Calculated properties

tetragonal Ag₂MgInS₄ (#82) was studied in r2SCAN, where its shear modulus equals 10.4 GPa, its elastic modulus equals 29.4 GPa, its transverse contraction ratio equals 0.42, its D_calc equals 4.23 g/cc, its K equals 59.0 GPa and its universal anisotropy index A^U equals 3.0.

Within r2SCAN+U+rVV10, triclinic V₃(P₂O₇)₂ (#2) is found to have a mean atomic volume of 11.2 Å³/atom.

monoclinic ScPu₂Br₆ (#12) was studied in r2SCAN+rVV10, where its effective mass of electrons equals 11.00 m₀.

Within r2SCAN+rVV10, monoclinic Fr₂Se₂O₅ (#8) is found to have an effective electron mass at 21° to the [101] direction of 1.2 m₀, an effective electron mass at 14° to the [101̄] direction of 3.1 m₀ and a m_e*[010] of 15 m₀.

Within r2SCAN, monoclinic Rb₂Au₃Sn₂ (#14) is found to have a formation energy per atom of -0.33 eV atom⁻¹.

triclinic CsSbH₂Cl₈ (#2) was studied in r2SCAN+rVV10, where its occupied H 1s band centre relative to the VBM equals -4.76 eV, its per-atom electron population of the occupied Cl(3p) states equals 5.4 and its occupied Cl 3p band centre relative to the VBM equals -1.42 eV.

Within r2SCAN, tetragonal Sr₅InGe₂ (#140) is found to have a net magnetization of 0.00 μ_B/atom.

rhombohedral BaC₂O₂N₂ (#167) was studied in r2SCAN + spin-orbit coupling, where its r²SCAN bandgap including SOC equals 5.07 eV.

LiSrCeS3 (Pnma) was studied in r2SCAN, where its average Bader charge of Li equals 0.86 e, its average Bader charge of Sr equals 1.55 e, its average Bader charge of Ce equals 1.90 e and its average Bader charge of S equals -1.44 e.

Within r2SCAN+U, triclinic V₄O₇F₅ (#1) is found to have a shortest V–O bond length of 1.60 Å and a shortest V–F bond length of 1.82 Å.

Within r2SCAN, tetragonal ZrPt₈ (#139) is found to have an electronic density of states N(E_F) with SO coupling of 0.90 per eV per atom and a spin-orbit-corrected cohesive energy E_coh of 5.72 eV atom⁻¹.

Within HSE06, orthorhombic Cs₂VCl₃F (#71) is found to have a largest magnitude of the magnetisation integrated over one V-centred atomic sphere of 2.29 Bohr magnetons.

hexagonal Zr₆Bi₂P (#189) was studied in r2SCAN, where its average Bader volume per Zr atom equals 18.5 Å³, its average Bader volume per Bi atom equals 32.7 Å³ and its average Bader volume per P atom equals 22.2 Å³.

Within r2SCAN, cubic SrCaHgPb (#216) is found to have a non-SOC r2SCAN band gap of 0.30 eV.

tetragonal CaIrN (#131) was studied in HSE06, where its calculated SOC-corrected band gap equals 0.00 eV.

Ru2GaB2 (I4/mmm) was studied in r2SCAN, where its elastic tensor component C11 equals 464 GPa, its elastic tensor component C12 equals 103 GPa, its elastic tensor component C13 equals 182 GPa, its elastic tensor component C33 equals 441 GPa, its elastic tensor component C44 equals 136 GPa and its elastic tensor component C66 equals 115 GPa.